Simulation summary

hybrid DFT (HSE06) predicts that a neutral Se vacancy (next to 2 Cd, 1 Mg and 1 Zn) in Mg3Cd3Zn2Se8 in P-4 (32-atom cell, from the pure elements) (remark: doubtful: it includes the strain energy of another functional's geometry) has a formation energy E_f of 3.08 eV. r2SCAN+D3(BJ) predicts that neutral v_Al (site 1 of 2) in ordered Sc0.4Ga0.2Al0.4N in R3m (supercell size: 40 atoms, reference: pure elements) has a formation energy E_f of 8.46 eV. DFT-PBEsol gives neutral v_Li (site 6 of 6) in lithium tantalum oxide Li3TaO4 in P2/c (supercell size: 48 atoms, reference: pure elements) a formation energy E_f of 5.10 eV. DFT-PBEsol predicts that neutral v_O (site 1 of 4) in lanthanum iridium oxide La5Ir2O12 in C2/m (supercell size: 38 atoms, reference: pure elements) has a formation energy E_f of 3.26 eV. N12 predicts that neutral Sb_In (site 1 of 6) in In6P2AsSb3 in Pm (supercell size: 24 atoms, reference: pure elements) (remark: doubtful: it includes the strain energy of another functional's geometry) has a formation energy E_f of 1.10 eV. r2SCAN+D3(BJ)-ATM+SOC gives neutral v_Se (site 1 of 3) in ordered PtS0.8Se0.6Te0.6 in P1 (supercell size: 30 atoms, reference: pure elements) (remark: doubtful: it includes the strain energy of another functional's geometry) a formation energy E_f of 1.66 eV. PET-OMAD-S (machine-learned potential) predicts that neutral v_C (site 2 of 6) in chromium tungsten molybdenum carbide Cr3WMo2C6 in P3m1 (supercell size: 48 atoms, reference: pure elements) has a formation energy E_f of 1.79 eV. DFT-PBEsol predicts that neutral v_Ni (next to 3 Ni and 3 Si) in ordered SrNi2Ge0.5Si0.5 in P-3m1 (supercell size: 32 atoms, reference: pure elements) has a formation energy E_f of 1.10 eV.